Computed values

1. YZr2Ga9 (P4/mmm): DFT-r2SCAN average volume per atom 17.7 Å³ per atom
2. CaPt2Al9 (I4_1/amd): DFT-r2SCAN ρλ figure of merit along the worst transport axis 43.9 ×10⁻¹⁶ Ω m²